Relaxed structures from a DFT study of an As vacancy near the interface of HfO2 on GaAs(110)

They can include metastable forms and reference structures, such as a clean host or a free molecule. Learned potentials proposed many of the starting structures, and made any amorphous part.

A periodic cell (As47Ga48H4Hf39O78, charge -3), relaxed in r2SCAN:
216
Lattice="11.3358 0 0 0 12.0234 0 -0.0142 0.5917 27.5038" pbc="T T T"
Ga 8.249 2.274 0.13
As 1.249 0.112 0.298
As 6.904 4.375 0.282
Ga 2.836 2.065 0.438
As 1.311 4.062 0.413
Ga 8.691 10.4 0.497
Ga 8.488 6.185 0.634
Ga 2.667 10.164 0.591
As 1.292 8.087 0.708
As 7.33 8.345 0.654
Ga 2.635 6.034 0.808
Ga 5.861 0.198 2.163
As 9.814 2.192 2.184
Ga 0.019 0.244 2.415
As 4.293 2.127 2.41
Ga 5.675 4.174 2.448
As 4.309 10.255 2.38
Ga 11.293 4.109 2.464
As 4.32 6.205 2.511
Ga 5.693 8.249 2.531
As 9.922 6.157 2.567
As 9.948 10.269 2.565
Ga 11.238 8.212 2.707
As 7.074 0.202 4.286
As 1.424 0.222 4.43
Ga 2.884 2.188 4.447
Ga 8.582 2.157 4.37
As 1.419 4.165 4.419
Ga 2.857 10.25 4.437
As 7.07 4.129 4.455
Ga 8.448 6.145 4.546
Ga 2.843 6.178 4.511
As 1.463 8.203 4.547
As 7.09 8.205 4.521
Ga 8.477 10.245 4.546
Ga 5.73 0.291 6.347
Ga 11.288 0.267 6.443
Ga 11.251 4.053 6.41
As 4.266 10.274 6.439
As 9.742 2.136 6.507
As 4.231 2.221 6.454
As 9.903 6.141 6.504
As 4.27 6.2 6.503
Ga 5.649 8.241 6.524
Ga 11.323 8.156 6.529
As 9.981 10.185 6.485
Ga 5.705 4.193 6.56
Ga 7.002 12.026 8.348
As 1.401 4.173 8.388
As 1.37 0.186 8.491
Ga 2.817 2.165 8.482
As 7.168 3.932 8.476
Ga 8.369 6.063 8.474
Ga 2.823 6.172 8.507
As 1.434 8.186 8.512
As 7.126 8.22 8.487
Ga 2.817 10.239 8.457
Ga 8.607 10.256 8.533
As 9.818 2.14 10.148
Ga 5.667 0.255 10.324
Ga 11.292 4.067 10.364
Ga 5.64 4.207 10.351
As 9.903 6.131 10.434
Ga 5.62 8.262 10.434
As 4.193 2.207 10.527
As 4.242 6.222 10.537
Ga 0.034 8.098 10.537
As 10.052 10.141 10.543
As 4.189 10.262 10.493
Ga 11.3 0.268 10.565
Ga 8.561 2.274 12.182
As 7.272 12.207 12.242
As 1.466 4.168 12.338
Ga 8.364 6.194 12.335
As 7.026 4.163 12.411
As 7.009 8.224 12.452
Ga 8.544 10.131 12.462
Ga 2.722 10.192 12.491
Ga 2.872 2.153 12.599
As 1.445 8.091 12.593
Ga 2.949 6.121 12.655
As 1.368 12.223 12.652
Ga 5.665 12.098 13.929
As 10.011 2.325 14.25
Ga 11.292 4.491 14.163
As 9.639 6.243 14.419
Ga 11.157 8.191 14.41
As 4.141 10.219 14.427
Ga 5.713 4.145 14.488
Ga 5.653 8.242 14.509
As 4.333 2.063 14.589
Ga 11.139 12.207 14.6
As 9.777 10.188 14.698
As 4.31 6.163 14.779
H 8.929 2.345 15.314
O 1.134 5.042 15.45
O 6.469 11.674 15.621
H 6.58 8.474 15.75
O 7.035 4.128 15.968
O 0.411 8.014 16.332
O 0.099 0.694 16.528
Hf 4.383 11.939 16.596
Hf 8.337 5.603 16.721
Hf 1.573 6.266 16.809
O 8.665 7.928 17.225
O 9.088 3.825 17.318
Hf 10.248 9.09 17.306
O 6.547 6.31 17.436
Hf 7.235 11.615 17.392
O 3.103 1.192 17.494
O 5.875 1.206 17.482
O 2.741 10.758 17.481
Hf 10.41 2.32 17.583
Hf 6.939 2.876 17.619
O 3.246 7.509 17.632
O 8.549 1.313 17.705
O 2.9 4.928 17.71
O 5.387 10.523 17.802
O 8.987 10.673 17.837
O 5.108 3.791 17.861
Hf 4.644 5.961 17.979
O 0.272 5.556 18.072
Hf 1.314 12.197 18.061
O 1.093 2.488 18.191
Hf 3.225 3.036 18.375
Hf 3.719 9.312 18.473
O 8.734 5.966 18.738
O 0.083 10.442 18.679
Hf 7.438 7.582 18.915
O 10.826 0.969 19.128
O 10.637 7.959 19.057
O 5.288 7.776 19.227
O 7.261 11.816 19.506
Hf 10.558 5.951 19.641
Hf 9.338 11.731 19.594
O 7.17 3.241 19.661
O 10.438 3.504 19.691
O 2.161 9.081 19.863
O 7.689 9.286 19.889
O 1.938 0.689 19.994
O 4.358 2.152 20.047
O 4.925 5.245 19.977
O 2.273 3.759 20.052
O 4.204 10.386 20.223
Hf 0.726 2.435 20.42
Hf 0.169 9.174 20.364
Hf 6.284 10.495 20.643
O 7.261 6.834 20.824
Hf 8.795 3.418 20.926
O 8.941 1.278 20.971
Hf 5.541 3.47 20.964
O 0.679 6.402 21.049
O 10.136 10.627 21.084
Hf 3.497 0.604 21.243
O 9.415 5.312 21.237
Hf 5.271 6.812 21.249
O 3.297 7.08 21.447
Hf 2.276 5.18 21.556
O 5.427 12.111 21.625
O 10.052 8.059 21.686
Hf 3.131 9.177 21.741
O 5.297 8.841 21.875
O 0.174 1.299 22.076
O 0.899 3.715 22.107
O 7.23 4.35 22.122
O 4.116 4.292 22.246
O 1.146 8.934 22.231
O 7.541 10.868 22.341
O 2.901 1.883 22.584
Hf 8.182 6.28 22.582
O 3.055 11.071 22.571
O 5.935 2.325 22.703
Hf 9.205 9.592 22.742
O 9.342 3.006 22.848
Hf 9.68 0.905 22.858
Hf 0.211 7.262 23.068
O 5.879 6.518 23.173
O 7.748 8.284 23.341
O 1.793 5.903 23.38
Hf 6.266 12.283 23.412
O 9.999 6.071 23.622
Hf 0.948 2.437 23.74
O 10.037 11.157 23.798
Hf 5.801 8.651 23.913
O 3.539 8.824 23.94
O 7.925 1.151 24.032
Hf 4.236 3.054 23.963
Hf 7.622 3.198 24.011
O 10.268 8.617 24.182
O 5.543 10.608 24.298
O 4.594 0.965 24.489
O 7.819 5.347 24.484
O 10.72 1.461 24.608
Hf 3.412 11.394 24.562
O 1.728 12.465 24.658
O 2.43 3.234 24.822
O 4.024 5.048 24.798
O 0.189 4.237 24.88
O 5.938 3.536 25.009
Hf 5.837 5.684 25.222
O 0.892 7.291 25.161
Hf 2.046 5.266 25.298
O 0.974 9.899 25.312
Hf 9.829 5.106 25.388
Hf 11.317 11.688 25.41
O 5.697 7.626 25.563
Hf 2.555 8.553 25.68
O 8.833 3.387 25.758
Hf 10.738 8.594 26.097
O 3.432 10.326 26.307
O 3.126 6.783 26.414
O 9.742 6.813 26.559
O 10.023 10.445 26.593
H 3.861 2.638 26.764
H 6.41 8.934 26.966
As 7.048 0.723 27.441

A periodic cell (As47Ga48H4Hf39O78, charge -3), relaxed in r2SCAN:
216
Lattice="11.3358 0 0 0 12.0234 0 -0.0142 0.5917 27.5038" pbc="T T T"
As 7.043 0.156 0.069
Ga 8.237 2.297 0.157
As 1.248 0.129 0.307
As 6.899 4.402 0.294
As 1.31 4.077 0.43
Ga 2.839 2.078 0.457
Ga 8.696 10.419 0.531
Ga 8.493 6.207 0.643
Ga 2.677 10.188 0.603
As 1.287 8.114 0.723
As 7.332 8.366 0.668
Ga 2.627 6.057 0.819
As 9.817 2.215 2.204
Ga 5.875 0.225 2.346
Ga 0.021 0.257 2.43
As 4.287 2.152 2.438
As 4.31 10.282 2.41
Ga 11.292 4.14 2.489
Ga 5.65 4.211 2.456
As 4.307 6.252 2.526
As 9.931 6.197 2.582
Ga 5.7 8.284 2.555
As 9.935 10.3 2.611
Ga 11.255 8.259 2.745
Ga 8.501 2.148 4.331
As 1.432 0.236 4.445
As 1.451 4.204 4.425
Ga 2.899 2.199 4.477
As 7.062 4.169 4.451
Ga 2.832 6.247 4.537
Ga 8.431 6.195 4.54
Ga 2.916 10.296 4.503
As 6.993 0.235 4.57
As 1.445 8.282 4.621
As 7.083 8.253 4.552
Ga 8.46 10.316 4.603
As 9.922 2.203 6.324
Ga 11.322 4.195 6.415
Ga 11.312 0.197 6.46
As 4.224 2.238 6.497
Ga 5.646 4.22 6.511
As 9.891 6.203 6.495
As 4.271 6.253 6.516
As 4.337 10.37 6.51
Ga 5.649 8.3 6.576
Ga 11.232 8.269 6.583
As 9.808 10.284 6.643
Ga 5.868 0.444 7.043
Ga 8.217 1.647 8.119
As 7.13 4.047 8.44
As 1.403 4.191 8.41
Ga 2.814 10.19 8.446
Ga 2.816 2.186 8.498
Ga 2.819 6.186 8.51
Ga 8.406 6.17 8.478
As 1.396 8.18 8.515
As 7.138 8.304 8.514
As 1.39 12.201 8.494
Ga 8.259 10.688 8.753
Ga 5.883 11.873 9.7
As 9.856 2.125 10.199
As 4.343 1.974 10.4
Ga 5.602 4.075 10.369
Ga 11.291 4.115 10.358
Ga 5.611 8.181 10.423
As 4.252 6.132 10.521
As 9.889 6.141 10.456
Ga 0.017 8.114 10.542
As 9.997 10.132 10.543
As 4.176 10.16 10.465
Ga 11.311 12.204 10.545
As 7.192 12.118 12.025
Ga 8.459 2.176 12.169
As 1.499 4.085 12.306
Ga 8.343 6.176 12.349
As 7.014 4.132 12.402
Ga 2.974 2.062 12.483
As 7.003 8.207 12.458
Ga 8.55 10.134 12.488
Ga 2.739 10.16 12.469
Ga 2.944 6.068 12.629
As 1.454 8.055 12.577
As 1.387 12.199 12.619
Ga 5.685 12.045 13.847
Ga 11.311 4.411 14.137
As 9.975 2.265 14.18
As 9.664 6.184 14.401
Ga 11.168 8.147 14.398
As 4.141 10.198 14.417
As 4.355 2.009 14.533
Ga 5.703 4.111 14.485
Ga 5.638 8.21 14.505
Ga 11.159 12.191 14.582
As 9.815 10.161 14.702
As 4.29 6.127 14.769
H 8.923 2.295 15.272
O 1.103 4.954 15.474
O 6.531 11.67 15.543
H 6.548 8.44 15.761
O 7.036 4.107 15.958
O 0.416 7.971 16.323
O 0.107 0.715 16.512
Hf 4.381 11.942 16.552
Hf 8.345 5.587 16.71
Hf 1.583 6.225 16.785
O 8.676 7.905 17.208
O 9.098 3.808 17.296
Hf 10.259 9.073 17.291
Hf 7.237 11.59 17.337
O 5.889 1.187 17.428
O 6.555 6.292 17.432
O 3.11 1.193 17.469
O 2.746 10.759 17.462
Hf 10.418 2.31 17.593
Hf 6.946 2.858 17.608
O 3.255 7.495 17.621
O 8.561 1.296 17.705
O 2.913 4.911 17.707
O 5.393 10.514 17.735
O 8.985 10.651 17.825
O 5.117 3.771 17.857
Hf 4.652 5.952 17.977
Hf 1.32 12.194 18.048
O 0.302 5.553 18.09
O 1.102 2.478 18.199
Hf 3.232 3.024 18.378
Hf 3.727 9.309 18.446
O 8.745 5.948 18.729
O 0.096 10.429 18.651
Hf 7.449 7.57 18.905
O 10.832 0.952 19.126
O 10.635 7.955 19.057
O 5.299 7.766 19.216
O 7.248 11.804 19.473
Hf 10.568 5.952 19.64
Hf 9.322 11.729 19.573
O 7.176 3.233 19.655
O 10.44 3.488 19.684
O 2.171 9.084 19.849
O 7.691 9.275 19.881
O 1.949 0.682 19.983
O 4.369 2.148 20.043
O 4.931 5.239 19.974
O 2.279 3.753 20.056
O 4.226 10.374 20.194
Hf 0.732 2.427 20.42
Hf 0.174 9.178 20.351
Hf 6.295 10.493 20.635
O 7.27 6.825 20.816
Hf 8.797 3.414 20.922
O 8.935 1.272 20.966
Hf 5.549 3.47 20.962
O 0.684 6.398 21.054
O 10.134 10.623 21.063
Hf 3.503 0.606 21.24
O 9.424 5.306 21.236
Hf 5.279 6.811 21.243
O 3.303 7.077 21.444
Hf 2.277 5.177 21.56
O 5.431 12.107 21.617
O 10.059 8.057 21.684
Hf 3.136 9.175 21.723
O 5.299 8.839 21.87
O 0.175 1.295 22.075
O 0.899 3.712 22.108
O 7.234 4.348 22.119
O 4.122 4.29 22.247
O 1.152 8.935 22.219
O 7.554 10.876 22.331
O 2.902 1.882 22.58
Hf 8.191 6.278 22.578
O 3.065 11.067 22.557
O 5.94 2.323 22.701
Hf 9.212 9.592 22.734
O 9.341 3 22.846
Hf 9.679 0.902 22.852
Hf 0.216 7.267 23.07
O 5.883 6.518 23.17
O 7.751 8.288 23.33
O 1.796 5.904 23.384
Hf 6.271 12.284 23.403
O 10.005 6.073 23.624
Hf 0.95 2.437 23.74
O 10.046 11.158 23.792
Hf 5.804 8.652 23.91
O 3.54 8.836 23.946
O 7.927 1.148 24.043
Hf 4.239 3.056 23.963
Hf 7.629 3.196 24.02
O 10.269 8.621 24.182
O 5.553 10.61 24.294
O 4.598 0.964 24.484
O 7.825 5.347 24.482
O 10.72 1.464 24.605
Hf 3.417 11.391 24.555
O 1.73 12.462 24.655
O 2.433 3.236 24.82
O 4.026 5.053 24.805
O 0.191 4.241 24.889
O 5.94 3.538 25.008
Hf 5.841 5.689 25.22
O 0.894 7.298 25.166
Hf 2.047 5.271 25.304
O 0.969 9.903 25.319
Hf 9.83 5.112 25.394
Hf 11.315 11.696 25.414
O 5.708 7.63 25.562
Hf 2.555 8.562 25.687
O 8.828 3.395 25.776
Hf 10.734 8.607 26.1
O 3.43 10.341 26.31
O 3.124 6.794 26.424
O 9.741 6.822 26.562
O 10.019 10.46 26.603
H 3.861 2.661 26.781
H 6.411 8.97 26.981

A periodic cell (As47Ga48H4Hf39O78, charge -3), relaxed in r2SCAN:
216
Lattice="11.3358 0 0 0 12.0234 0 -0.0142 0.5917 27.5038" pbc="T T T"
Ga 8.232 2.266 0.137
As 1.248 0.109 0.295
As 6.893 4.37 0.287
Ga 2.828 2.063 0.442
As 1.297 4.056 0.418
Ga 8.693 10.392 0.492
Ga 8.484 6.174 0.634
Ga 2.667 10.157 0.587
As 1.291 8.081 0.709
As 7.331 8.337 0.653
Ga 2.628 6.027 0.811
Ga 5.856 0.188 2.149
As 9.807 2.179 2.207
Ga 0.017 0.224 2.413
As 4.29 2.12 2.413
Ga 5.646 4.18 2.442
As 4.304 10.247 2.375
Ga 11.289 4.099 2.478
As 4.306 6.223 2.519
Ga 5.706 8.252 2.542
As 9.916 6.144 2.567
As 9.947 10.256 2.555
Ga 11.229 8.2 2.704
As 7.066 0.15 4.271
Ga 8.492 2.148 4.344
As 1.422 0.215 4.426
As 1.458 4.173 4.41
As 7.065 4.152 4.44
Ga 2.82 10.218 4.411
Ga 2.909 2.16 4.469
Ga 2.827 6.212 4.523
Ga 8.444 6.181 4.548
As 7.088 8.225 4.535
As 1.391 8.216 4.588
Ga 8.547 10.242 4.585
As 9.965 2.209 6.328
Ga 5.718 12.084 6.326
Ga 0.005 4.22 6.404
As 4.207 10.156 6.402
Ga 11.284 12.144 6.435
As 4.285 2.106 6.477
Ga 5.661 4.135 6.49
As 4.265 6.165 6.502
As 9.903 6.228 6.504
Ga 5.685 8.182 6.59
Ga 11.202 8.346 6.57
As 9.72 10.3 6.709
Ga 7.04 0.233 8.302
Ga 8.562 2.095 8.364
As 1.45 4.173 8.393
Ga 2.836 2.125 8.478
As 7.129 4.161 8.456
Ga 2.825 6.197 8.507
Ga 8.377 6.316 8.473
As 1.393 8.192 8.514
As 7.182 8.467 8.476
Ga 2.811 10.206 8.454
As 1.372 12.19 8.485
Ga 5.726 12.042 10.304
As 10.02 2.195 10.359
Ga 5.616 4.126 10.409
Ga 0.04 4.215 10.379
As 9.912 6.201 10.432
Ga 5.673 8.195 10.362
As 9.86 10.167 10.358
As 4.269 2.07 10.481
As 4.259 6.174 10.527
Ga 11.314 8.237 10.543
As 4.164 10.15 10.503
Ga 11.305 12.109 10.558
Ga 8.484 2.236 12.229
As 7.287 12.133 12.242
As 1.521 4.155 12.346
Ga 8.373 6.213 12.337
As 7.03 4.172 12.426
As 7.015 8.23 12.44
Ga 8.645 10.088 12.43
Ga 2.724 10.165 12.503
Ga 2.922 2.107 12.559
Ga 2.968 6.124 12.649
As 1.436 8.079 12.575
As 1.382 12.209 12.642
Ga 5.679 12.08 13.931
As 10.006 2.285 14.22
Ga 11.308 4.448 14.156
As 9.662 6.212 14.413
Ga 11.183 8.165 14.418
As 4.151 10.207 14.432
Ga 5.704 4.136 14.505
Ga 5.676 8.235 14.502
As 4.343 2.046 14.582
Ga 11.164 12.184 14.602
As 9.814 10.164 14.721
As 4.311 6.164 14.784
H 8.958 2.314 15.317
O 1.117 4.969 15.486
O 6.485 11.66 15.622
H 6.595 8.462 15.751
O 7.043 4.114 15.968
O 0.428 7.972 16.343
O 0.111 0.713 16.53
Hf 4.395 11.922 16.596
Hf 8.35 5.59 16.718
Hf 1.587 6.228 16.807
O 8.683 7.908 17.223
O 9.103 3.809 17.308
Hf 10.265 9.075 17.299
O 6.56 6.298 17.438
Hf 7.246 11.597 17.394
O 3.117 1.179 17.492
O 5.891 1.192 17.48
O 2.754 10.745 17.483
Hf 10.426 2.312 17.609
Hf 6.955 2.86 17.622
O 3.257 7.487 17.642
O 8.567 1.298 17.719
O 2.922 4.905 17.712
O 5.4 10.508 17.801
O 8.994 10.651 17.848
O 5.127 3.774 17.867
Hf 4.659 5.947 17.986
O 0.304 5.539 18.101
Hf 1.326 12.187 18.06
O 1.112 2.473 18.208
Hf 3.244 3.017 18.383
Hf 3.729 9.295 18.474
O 8.749 5.947 18.736
O 0.101 10.426 18.67
Hf 7.455 7.567 18.915
O 10.843 0.947 19.138
O 10.646 7.946 19.063
O 5.304 7.761 19.23
O 7.267 11.801 19.509
Hf 10.571 5.947 19.648
Hf 9.345 11.719 19.596
O 7.185 3.228 19.664
O 10.448 3.475 19.69
O 2.173 9.066 19.864
O 7.698 9.268 19.897
O 1.953 0.67 19.994
O 4.937 5.229 19.982
O 4.376 2.134 20.052
O 2.292 3.744 20.06
O 4.216 10.369 20.224
Hf 0.744 2.418 20.427
Hf 0.181 9.164 20.363
Hf 6.295 10.48 20.648
O 7.276 6.815 20.824
Hf 8.808 3.402 20.93
O 8.948 1.262 20.976
Hf 5.555 3.456 20.97
O 0.692 6.386 21.059
O 10.146 10.611 21.081
Hf 3.511 0.587 21.247
O 9.43 5.294 21.24
Hf 5.286 6.8 21.249
O 3.31 7.064 21.45
Hf 2.289 5.165 21.561
O 5.437 12.093 21.634
O 10.062 8.041 21.685
Hf 3.14 9.161 21.742
O 5.307 8.827 21.879
O 0.183 1.283 22.08
O 0.91 3.7 22.111
O 7.242 4.334 22.127
O 1.155 8.92 22.231
O 4.128 4.274 22.251
O 7.553 10.854 22.346
O 2.91 1.867 22.584
Hf 8.195 6.264 22.585
O 3.064 11.054 22.571
O 5.948 2.309 22.708
Hf 9.215 9.575 22.74
Hf 9.689 0.889 22.861
O 9.352 2.992 22.855
Hf 0.221 7.247 23.069
O 5.891 6.502 23.174
O 7.758 8.268 23.342
O 1.806 5.889 23.386
Hf 6.277 12.268 23.42
O 10.01 6.055 23.626
Hf 0.956 2.422 23.744
O 10.049 11.141 23.795
Hf 5.811 8.637 23.917
O 3.547 8.81 23.943
O 7.937 1.137 24.039
Hf 4.245 3.037 23.965
Hf 7.633 3.183 24.018
O 10.276 8.602 24.18
O 5.552 10.592 24.304
O 4.601 0.95 24.492
O 7.83 5.331 24.488
O 10.727 1.446 24.611
Hf 3.419 11.378 24.562
O 1.736 12.45 24.659
O 2.44 3.217 24.825
O 4.032 5.033 24.801
O 0.199 4.22 24.882
O 5.946 3.521 25.012
Hf 5.844 5.67 25.221
O 0.897 7.275 25.164
Hf 2.053 5.25 25.3
O 0.98 9.883 25.313
Hf 9.841 5.092 25.393
Hf -0.013 11.672 25.41
O 5.702 7.61 25.565
Hf 2.56 8.537 25.683
O 8.839 3.379 25.777
Hf 10.741 8.58 26.097
O 3.435 10.313 26.308
O 3.129 6.766 26.419
O 9.742 6.8 26.56
O 10.025 10.431 26.585
H 3.862 2.645 26.777
H 6.408 8.926 26.969
As 7.046 0.713 27.429

A periodic cell (As47Ga48H4Hf39O78, charge -2, net moment 1 μB), relaxed in r2SCAN:
216
Lattice="11.3358 0 0 0 12.0234 0 -0.0142 0.5917 27.5038" pbc="T T T"
Ga 8.237 2.274 0.121
As 1.244 0.113 0.3
As 6.897 4.375 0.284
Ga 2.828 2.064 0.434
As 1.309 4.061 0.416
Ga 8.685 10.396 0.493
Ga 8.485 6.182 0.633
Ga 2.658 10.162 0.586
As 1.286 8.086 0.712
As 7.324 8.341 0.656
Ga 2.628 6.035 0.806
Ga 5.849 0.199 2.146
As 9.813 2.194 2.181
Ga 0.015 0.245 2.412
As 4.288 2.13 2.407
Ga 5.667 4.179 2.439
As 4.301 10.257 2.378
Ga 11.293 4.109 2.46
As 4.31 6.21 2.515
Ga 5.686 8.251 2.526
As 9.924 6.158 2.566
As 9.948 10.268 2.564
Ga 11.239 8.213 2.706
As 7.079 0.207 4.261
As 1.413 0.228 4.437
Ga 2.885 2.187 4.439
Ga 8.586 2.163 4.356
As 7.073 4.134 4.441
As 1.417 4.166 4.422
Ga 2.854 10.257 4.429
Ga 2.838 6.18 4.513
Ga 8.45 6.15 4.536
As 7.09 8.207 4.515
Ga 8.472 10.246 4.53
As 1.454 8.216 4.56
Ga 5.738 0.284 6.303
As 4.239 2.218 6.449
Ga 11.256 4.058 6.408
As 4.27 10.277 6.433
Ga 11.286 0.28 6.452
As 9.728 2.148 6.507
Ga 5.711 4.185 6.527
As 4.272 6.199 6.504
As 9.914 6.155 6.493
Ga 5.65 8.239 6.507
Ga 11.324 8.173 6.54
As 9.956 10.213 6.493
Ga 7.007 12.061 8.316
As 1.408 4.174 8.384
As 1.374 0.194 8.492
Ga 2.829 2.164 8.474
As 7.16 3.983 8.467
Ga 8.422 6.079 8.47
Ga 2.83 6.17 8.504
As 1.443 8.199 8.514
As 7.111 8.215 8.485
Ga 2.83 10.249 8.452
Ga 8.608 10.202 8.555
As 9.812 2.152 10.14
Ga 5.717 0.226 10.374
Ga 11.304 4.068 10.362
Ga 5.653 4.193 10.376
As 9.917 6.139 10.441
Ga 5.628 8.251 10.446
As 4.223 2.188 10.504
As 4.248 6.215 10.528
Ga 0.045 8.103 10.535
As 10.048 10.159 10.549
As 4.206 10.26 10.484
Ga 11.307 0.281 10.563
Ga 8.578 2.288 12.191
As 1.487 4.163 12.323
Ga 8.375 6.2 12.344
As 7.299 12.213 12.268
As 7.037 4.17 12.42
As 7.017 8.227 12.457
Ga 8.557 10.127 12.488
Ga 2.732 10.197 12.493
Ga 2.896 2.142 12.595
As 1.452 8.098 12.58
As 1.373 12.227 12.645
Ga 2.961 6.118 12.651
Ga 5.666 12.097 13.94
As 10.027 2.331 14.239
Ga 11.316 4.49 14.158
As 9.658 6.239 14.415
Ga 11.171 8.19 14.415
As 4.146 10.22 14.423
Ga 5.716 4.151 14.497
Ga 5.653 8.24 14.51
As 4.342 2.066 14.584
Ga 11.146 12.215 14.61
As 9.793 10.189 14.695
As 4.309 6.168 14.767
H 8.959 2.359 15.316
O 1.155 5.055 15.438
O 6.468 11.67 15.622
H 6.586 8.472 15.744
O 7.034 4.131 15.963
O 0.412 8.018 16.329
O 0.095 0.702 16.526
Hf 4.38 11.935 16.61
Hf 8.337 5.612 16.726
Hf 1.572 6.266 16.817
O 8.666 7.918 17.221
O 9.081 3.828 17.317
Hf 10.247 9.084 17.316
O 6.542 6.31 17.434
Hf 7.237 11.62 17.395
O 3.098 1.194 17.487
O 5.869 1.207 17.48
O 2.739 10.757 17.483
Hf 10.405 2.327 17.602
Hf 6.936 2.878 17.619
O 3.244 7.505 17.631
O 8.543 1.317 17.696
O 2.896 4.929 17.715
O 5.383 10.523 17.802
O 8.986 10.671 17.831
O 5.103 3.792 17.856
Hf 4.643 5.958 17.991
O 0.254 5.548 18.058
Hf 1.31 12.198 18.062
O 1.09 2.485 18.195
Hf 3.221 3.034 18.38
Hf 3.714 9.308 18.479
O 8.728 5.965 18.742
O 0.078 10.438 18.682
Hf 7.432 7.582 18.921
O 10.822 0.962 19.129
O 10.637 7.953 19.056
O 5.285 7.774 19.229
O 7.261 11.813 19.504
Hf 10.555 5.944 19.64
Hf 9.338 11.721 19.6
O 7.167 3.238 19.66
O 10.433 3.494 19.685
O 2.159 9.078 19.864
O 7.691 9.287 19.887
O 1.936 0.687 19.993
O 4.353 2.151 20.046
O 4.924 5.243 19.978
O 2.267 3.759 20.054
O 4.202 10.382 20.226
Hf 0.724 2.43 20.427
Hf 0.167 9.168 20.37
Hf 6.282 10.493 20.645
O 7.257 6.833 20.826
Hf 8.79 3.413 20.927
O 8.94 1.272 20.972
Hf 5.538 3.467 20.966
O 0.676 6.4 21.045
O 10.135 10.621 21.088
Hf 3.495 0.601 21.245
O 9.413 5.306 21.235
Hf 5.267 6.808 21.256
O 3.294 7.078 21.448
Hf 2.271 5.178 21.558
O 5.426 12.111 21.623
O 10.049 8.054 21.687
Hf 3.128 9.174 21.744
O 5.295 8.838 21.877
O 0.17 1.295 22.081
O 0.894 3.712 22.109
O 7.226 4.348 22.121
O 4.114 4.292 22.246
O 1.144 8.931 22.235
O 7.538 10.864 22.342
O 2.897 1.881 22.584
Hf 8.182 6.276 22.582
O 3.054 11.069 22.574
O 5.932 2.324 22.705
Hf 9.201 9.588 22.744
Hf 9.675 0.902 22.861
O 9.336 3.003 22.85
Hf 0.207 7.259 23.069
O 5.876 6.514 23.178
O 7.746 8.28 23.342
O 1.788 5.901 23.381
Hf 6.263 12.281 23.413
O 9.997 6.066 23.622
Hf 0.943 2.435 23.744
O 10.033 11.154 23.801
Hf 5.801 8.652 23.916
O 3.536 8.82 23.941
O 7.92 1.149 24.037
Hf 4.231 3.053 23.963
Hf 7.614 3.195 24.011
O 10.262 8.613 24.184
O 5.538 10.608 24.302
O 4.591 0.966 24.491
O 7.816 5.342 24.485
O 10.715 1.46 24.612
Hf 3.41 11.396 24.564
O 1.722 12.462 24.664
O 2.427 3.231 24.826
O 4.018 5.049 24.797
O 0.185 4.234 24.884
O 5.931 3.536 25.011
Hf 5.831 5.686 25.217
O 0.887 7.287 25.165
Hf 2.04 5.265 25.296
O 0.966 9.894 25.32
Hf 9.824 5.103 25.388
Hf 11.309 11.686 25.41
O 5.695 7.626 25.566
Hf 2.552 8.551 25.676
O 8.826 3.385 25.767
Hf 10.732 8.591 26.096
O 3.425 10.325 26.31
O 3.121 6.783 26.418
O 9.735 6.808 26.564
O 10.014 10.442 26.599
H 3.86 2.634 26.77
H 6.402 8.93 26.97
As 7.042 0.72 27.438
